crystal & symmetry & system & theory & remark & result \\
\hline
4H-silicon carbide & P6₃mc, no. 186 & P_C-v_C associate, 4H polytype, charge +2, spin 1/2, on the quasi-cubic site of C and the quasi-cubic site of C, about C1 symmetry, nucleus: P with 4 Si at 2.16 to 2.21 Å, part of the defect, 3.56 Å from the atom with the most spin & r2SCAN on HSE06 geometries & - & net spin on the atom (in its Voronoi cell) 0.005 electrons \\
monoclinic hafnia & - & Hfᵢ defect, charge +3, spin 1/2, about C1 symmetry, nucleus: Hf with 7 O at 2.00 to 2.24 Å, 2.92 Å from the atom with the most spin & PBEsol on HSE06 geometries & - & net spin on the atom (in its Voronoi cell) 0.041 electrons \\
silicon-I & - & Hfᵢ defect, charge +1, spin 3/2, about Td symmetry, nucleus: Si with 4 Si at 2.32 to 2.35 Å, 4.84 Å from the atom with the most spin, mean of 4 alike & PBEsol on HSE06 geometries & - & net spin on the atom (in its Voronoi cell) 0.020 electrons \\
β-silicon nitride & P6₃/m, no. 176 & Auᵢ defect, charge -2, spin 1/2, about Cs symmetry, nucleus: Si with 4 N at 1.78 to 1.89 Å and 1 Si at 2.47 Å, with the most spin, mean of 2 alike & r2SCAN on HSE06 geometries & this charge is never the stable one & net spin on the atom (in its Voronoi cell) 0.227 electrons \\
sinoite (disilicon dinitride oxide) & - & B_Si defect, charge +1, spin 1, about C1 symmetry, nucleus: Si with 1 O at 1.61 Å and 3 N at 1.70 to 1.82 Å, 3.4 Å from the atom with the most spin, mean of 2 alike & DFT-HSE06 & - & net spin on the atom (in its Voronoi cell) -0.004 electrons; net s spin on the atom (in its PAW sphere) -0.003 electrons; net p spin on the atom (in its PAW sphere) -0.009 electrons; net d spin on the atom (in its PAW sphere) 0.002 electrons \\
A-type lanthana & - & N_O-v_La associate, charge +1, spin 1/2, on the O site with 4 La at a mean 2.39 Å, about C1 symmetry, nucleus: La with 6 O at 2.34 to 2.56 Å and 1 N at 3.26 Å, 3.26 Å from the atom with the most spin & DFT-HSE06 & - & net spin on the atom (in its Voronoi cell) 0.002 electrons; net d spin on the atom (in its PAW sphere) 0.001 electrons; net f spin on the atom (in its PAW sphere) 0.001 electrons \\
α-quartz silicon dioxide & - & C_Si-Cuᵢ associate, charge +2, spin 1/2, about C1 symmetry, nucleus: Si with 4 O at 1.59 to 1.68 Å and 1 Cu at 2.61 Å, 2.61 Å from the atom with the most spin & r2SCAN on HSE06 geometries & - & net spin on the atom (in its Voronoi cell) -0.001 electrons \\
wurtzite aluminum nitride & P6₃mc, no. 186 & B_Al-v_Al associate, charge 0, spin 3/2, about C1 symmetry, nucleus: Al with 4 N at 1.86 to 1.91 Å, 5.28 Å from the atom with the most spin & PBEsol on HSE06 geometries & - & net spin on the atom (in its Voronoi cell) 0.002 electrons \\